crystal	symmetry	case	method	theoretical VBM–CBM gap [eV]
C1 Mo2 N2 Ti1	P-3m1	on the lattice of TiNb2CN2	GGA-PBE	0.00